{"compound": "CuZnS2", "space_group": "P3m1", "system": "(10-13)-oriented surface", "method": "DFT-r2SCAN", "surface energy [J/m²]": 0.56}
{"compound": "Re8BC", "space_group": "P-6m2", "method": "DFT-r2SCAN", "bulk modulus [GPa]": 392}
{"compound": "CaY2S3", "space_group": "P6_3/mmc", "method": "DFT-r2SCAN", "root-mean-square Fermi velocity [10⁵ m/s]": 6.41, "plasma frequency along a [eV]": 3.56, "plasma frequency along b [eV]": 3.56, "plasma frequency along c [eV]": 3.77}
{"compound": "K2PrSbS4", "space_group": "P2/c", "system": "(100) surface", "method": "r2SCAN+rVV10", "surface energy [J/m²]": 0.34}
{"compound": "TaFeAs", "space_group": "F-43m", "method": "DFT-r2SCAN", "magnetic moment [μB per atom]": 0.00}
{"compound": "GaSbTe", "space_group": "Pnma", "system": "temperature: 600, bands: hse06, carriers: electrons, doping: 19", "method": "phonons at Γ and the response to a field (r2SCAN+rVV10)", "static permittivity, as AMSET was given it": 13.9, "polar phonon's effective energy [meV]": 22}
{"compound": "ZnSc8Hf4Zr2N15", "space_group": "C2/m", "method": "DFT-r2SCAN", "magnetic moment [μB per atom]": 0.00}
{"compound": "SrMn(CO3)2", "space_group": "R-3", "method": "HSE06, on the structure from r2SCAN+U", "electronic permittivity": 2.73}
{"compound": "SrCd2Sb2", "space_group": "Pnma", "system": "(011)-oriented surface", "method": "r2SCAN+rVV10", "surface energy [J/m²]": 0.58}
{"compound": "Ti5Si3", "space_group": "I4/mcm", "system": "spin-orbit: if heavy", "method": "DFT-r2SCAN", "phonon-limited resistivity at 300 K along the best direction in r2SCAN, with any correction for spin-orbit coupling [μΩ cm]": 37.42, "ratio of the highest to the lowest resistivity by direction in r2SCAN, with any correction for spin-orbit coupling": 3.24, "phonon-limited resistivity at 77 K by Ziman's formula in r2SCAN, with any correction for spin-orbit coupling [μΩ cm]": 7.78, "rise of the phonon-limited resistivity with temperature at 300 K in r2SCAN, with any correction for spin-orbit coupling [% per K]": 0.387, "Drude lifetime of the electrons at 300 K in r2SCAN, with any correction for spin-orbit coupling [fs]": 12.2, "plasma energy in r2SCAN, with any correction for spin-orbit coupling [eV]": 2.41}
{"compound": "CuHgZnGaTe4", "space_group": "I-4", "system": "temperature: 900, bands: hse06, carriers: holes, doping: 19", "method": "AMSET without the carriers' screening of phonons (r2SCAN's bands fitted to HSE06's, with spin-orbit coupling)", "mobility of holes at 900 K by AMSET [cm²/(V s)]": 32, "mobility of holes at 900 K by AMSET along the second-best axis [cm²/(V s)]": 32, "share of polar phonons in the pure crystal's scattering of holes at 900 K [%]": 93, "rate at which polar phonons scatter holes in the pure crystal at 900 K [per ps]": 101.9, "mobility with 10¹⁹ holes per cm³ at 900 K by AMSET [cm²/(V s)]": 29, "conductivity with 10¹⁹ holes per cm³ at 900 K by AMSET [S/cm]": 46}
{"compound": "TbB3O6", "space_group": "Ibam", "method": "DFT-HSE06", "remark": "4f levels left out", "theoretical band gap [eV]": 6.91}
{"compound": "SnBi", "space_group": "Fm-3m", "method": "r2SCAN+rVV10, from the Fermi surface", "mean plasma frequency [eV]": 9.32}
{"compound": "Ta2Mo3", "space_group": "I4/mmm", "system": "spin-orbit: if heavy", "method": "Ziman's formula (on r2SCAN's electron-phonon coupling, with PBEsol's spin-orbit correction)", "rise of the phonon-limited resistivity with temperature at 300 K in r2SCAN, with any correction for spin-orbit coupling [% per K]": 0.376}
{"compound": "CaGe2S2", "space_group": "R-3m", "method": "r2SCAN+rVV10", "shear modulus [GPa]": 31, "Young's modulus [GPa]": 78}
{"compound": "Al6O3(PO4)4", "space_group": "C2", "method": "r2SCAN, of the electrons alone, at long wavelengths", "birefringence": 0.009, "refractive index": 1.534}
{"compound": "Re2Si3", "space_group": "I4/mmm", "method": "vdW-DF-cx", "volume [Å³ per atom]": 13.1}
{"compound": "Sc4TiO8", "space_group": "Amm2", "method": "DD-r2SCANH", "theoretical band gap [eV]": 6.07}
{"compound": "Ba4Pd2Ge", "space_group": "I-42d", "method": "DFT-r2SCAN", "magnetic moment [μB per atom]": 0.00}
{"compound": "Sb2S3", "space_group": "R-3m", "method": "r2SCAN+rVV10", "magnetic moment [μB per atom]": 0.00}
{"compound": "Ga3Al5O12", "space_group": "R3", "method": "DFT-HSE06", "theoretical least direct gap [eV]": 6.43, "theoretical band gap with spin-orbit coupling [eV]": 6.36, "density [g/cm³]": 5.01, "energy above competing phases [meV/atom]": 19}
{"compound": "half-Heusler TiNiSn", "space_group": "F-43m", "experiment": "thermal conductivity 9 W/(m K) (half-Heusler, 298 K, total, approximate)", "method": "DFT-r2SCAN", "lattice thermal conductivity along c at 300 K by the Boltzmann equation in r2SCAN [W/(m K)]": 17.69}
{"compound": "YWB4", "space_group": "Cmmm", "method": "r2SCAN+rVV10", "formation energy [eV per atom]": -0.64}
{"compound": "Li2Cu", "space_group": "Fmmm", "method": "DFT-r2SCAN", "formation energy [eV per atom]": -0.02}